Simulation summary

Formula	Symmetry	Functional	Result
Sn2GeC	P3m1	WC	volume 21.7 Å³ per atom
tetragonal GdCoAgB2	I-4m2, #119	DFT-PBEsol	density of states within about 0.2 eV of the Fermi level 0.725 states/eV per atom; spin polarisation near the Fermi level -5.69 %; largest spin moment on one atom 6.817 μB